{"formula": "Cd(BF4)F", "sg": "C2/c", "xc": "r²SCAN", "remark": "has imaginary modes", "most imaginary phonon frequency [cm-1]": -21, "highest phonon frequency [cm-1]": 1160, "highest longitudinal phonon frequency at gamma [cm-1]": 1160}
{"formula": "Ag3ScAs2O8", "sg": "C2/m", "xc": "r²SCAN", "remark": "has imaginary modes", "most imaginary phonon frequency [cm-1]": -66, "highest phonon frequency [cm-1]": 892, "highest longitudinal phonon frequency at gamma [cm-1]": 889}
{"formula": "TiMnCa2O6", "sg": "I4/m", "xc": "r2SCAN+U", "remark": "has imaginary modes", "most imaginary phonon frequency [cm-1]": -95, "highest phonon frequency [cm-1]": 839}
{"formula": "ZrIn2Br6", "sg": "P4/mnc", "xc": "r2SCAN+rVV10", "remark": "has imaginary modes", "most imaginary phonon frequency [cm-1]": -20, "highest phonon frequency [cm-1]": 255, "highest longitudinal phonon frequency at gamma [cm-1]": 255}
{"formula": "TiV3N4", "sg": "Pm-3m", "xc": "r²SCAN", "remark": "has imaginary modes", "most imaginary phonon frequency [cm-1]": -163, "highest phonon frequency [cm-1]": 663}
{"formula": "Mn2TlKCl6", "sg": "C2/c", "xc": "r2SCAN+U+rVV10", "remark": "has imaginary modes", "most imaginary phonon frequency [cm-1]": -13, "highest phonon frequency [cm-1]": 345, "highest longitudinal phonon frequency at gamma [cm-1]": 345}
{"formula": "W2AgLaO8", "sg": "C2/m", "xc": "r²SCAN", "remark": "has imaginary modes", "most imaginary phonon frequency [cm-1]": -13, "highest phonon frequency [cm-1]": 962, "highest longitudinal phonon frequency at gamma [cm-1]": 957}
{"formula": "ZnTl3Cl5", "sg": "I4/mcm", "xc": "r2SCAN+rVV10", "remark": "has imaginary modes", "most imaginary phonon frequency [cm-1]": -29, "highest phonon frequency [cm-1]": 313, "highest longitudinal phonon frequency at gamma [cm-1]": 313}
{"formula": "Nb4SrO11", "sg": "P6322", "xc": "r²SCAN", "remark": "has imaginary modes", "most imaginary phonon frequency [cm-1]": -28, "highest phonon frequency [cm-1]": 882}
{"formula": "Sn3Bi2S8", "sg": "C2/m", "xc": "r2SCAN+rVV10", "remark": "has imaginary modes", "most imaginary phonon frequency [cm-1]": -22}
{"formula": "RhLiK2Cl6", "sg": "P-3m1", "xc": "r2SCAN+rVV10", "remark": "has imaginary modes", "most imaginary phonon frequency [cm-1]": -13, "highest phonon frequency [cm-1]": 393, "highest longitudinal phonon frequency at gamma [cm-1]": 393}
{"formula": "CaAg2HfF8", "sg": "Pmmm", "xc": "r²SCAN", "remark": "has imaginary modes", "most imaginary phonon frequency [cm-1]": -117, "highest phonon frequency [cm-1]": 551}
{"formula": "CrPdBa2O6", "sg": "P-3m1", "xc": "r²SCAN", "remark": "has imaginary modes", "most imaginary phonon frequency [cm-1]": -43}
{"formula": "BaZnC2O6", "sg": "R-3", "xc": "r²SCAN", "remark": "has imaginary modes", "most imaginary phonon frequency [cm-1]": -46, "highest phonon frequency [cm-1]": 1552, "highest longitudinal phonon frequency at gamma [cm-1]": 1552}
{"formula": "AgPF6", "sg": "Fm-3m", "xc": "r²SCAN", "remark": "has imaginary modes", "most imaginary phonon frequency [cm-1]": -51, "highest phonon frequency [cm-1]": 894, "highest longitudinal phonon frequency at gamma [cm-1]": 894}
{"formula": "Th2Ta6O19", "sg": "P63/mcm", "xc": "r²SCAN", "remark": "has imaginary modes", "most imaginary phonon frequency [cm-1]": -59, "highest phonon frequency [cm-1]": 984}
{"formula": "CoCu2F6", "sg": "C2/m", "xc": "r2SCAN+U", "remark": "has imaginary modes", "most imaginary phonon frequency [cm-1]": -38, "highest phonon frequency [cm-1]": 679, "highest longitudinal phonon frequency at gamma [cm-1]": 679}
{"formula": "cubic double perovskite TaGaSr2O6", "xc": "r²SCAN", "remark": "has imaginary modes", "most imaginary phonon frequency [cm-1]": -95, "highest phonon frequency [cm-1]": 870}
{"formula": "K2HgBr2O12N2", "sg": "Pnnm", "xc": "r²SCAN", "remark": "has imaginary modes", "most imaginary phonon frequency [cm-1]": -85, "highest phonon frequency [cm-1]": 1505, "highest longitudinal phonon frequency at gamma [cm-1]": 1505}
{"formula": "AgCoS2O8", "sg": "C2/m", "xc": "r2SCAN+U", "remark": "has imaginary modes", "most imaginary phonon frequency [cm-1]": -57}
{"formula": "U2MgBa3O9", "sg": "P-3m1", "xc": "r2SCAN+U", "remark": "has imaginary modes", "most imaginary phonon frequency [cm-1]": -94, "highest phonon frequency [cm-1]": 773, "highest longitudinal phonon frequency at gamma [cm-1]": 770}
{"formula": "tetragonal tungsten bronze Nb5Ba3O15", "xc": "r²SCAN", "remark": "has imaginary modes", "most imaginary phonon frequency [cm-1]": -61}
{"formula": "CdAg2GeO4", "sg": "I-4", "xc": "r²SCAN", "remark": "has imaginary modes", "most imaginary phonon frequency [cm-1]": -80}
{"formula": "CrBi4S7", "sg": "C2/m", "xc": "r²SCAN", "remark": "has imaginary modes", "most imaginary phonon frequency [cm-1]": -145}
{"formula": "OsBaF6", "sg": "R-3", "xc": "r²SCAN", "remark": "has imaginary modes", "most imaginary phonon frequency [cm-1]": -401, "highest phonon frequency [cm-1]": 627}
{"formula": "cubic perovskite MgAgF3", "xc": "r²SCAN", "remark": "has imaginary modes", "most imaginary phonon frequency [cm-1]": -114, "highest phonon frequency [cm-1]": 603, "highest longitudinal phonon frequency at gamma [cm-1]": 603}
{"formula": "SnInF3", "sg": "Cmcm", "xc": "r2SCAN+rVV10", "remark": "has imaginary modes", "most imaginary phonon frequency [cm-1]": -39, "highest phonon frequency [cm-1]": 460, "highest longitudinal phonon frequency at gamma [cm-1]": 460}
{"formula": "Zn3Sr4F14", "sg": "P-62m", "xc": "r²SCAN", "remark": "has imaginary modes", "most imaginary phonon frequency [cm-1]": -21, "highest phonon frequency [cm-1]": 501, "highest longitudinal phonon frequency at gamma [cm-1]": 499}
{"formula": "BaAsS2", "sg": "P21/c", "xc": "r2SCAN+rVV10", "remark": "has imaginary modes", "most imaginary phonon frequency [cm-1]": -28, "highest phonon frequency [cm-1]": 383, "highest longitudinal phonon frequency at gamma [cm-1]": 383}
{"formula": "Ca5P3H", "sg": "P63/mcm", "xc": "r²SCAN", "remark": "has imaginary modes", "most imaginary phonon frequency [cm-1]": -14, "highest phonon frequency [cm-1]": 741, "highest longitudinal phonon frequency at gamma [cm-1]": 738}
{"formula": "SrKPO4", "sg": "Pnma", "xc": "r²SCAN", "remark": "has imaginary modes", "most imaginary phonon frequency [cm-1]": -45, "highest phonon frequency [cm-1]": 1102, "highest longitudinal phonon frequency at gamma [cm-1]": 1101}
{"formula": "Ca3Bi2O7", "sg": "Cmc21", "xc": "r²SCAN", "remark": "has imaginary modes", "most imaginary phonon frequency [cm-1]": -594}